First-principles data

At the r2SCAN level, Lu2Ru3Zn3 (No. 166) shows a V/N of 16.2 Å^3/atom.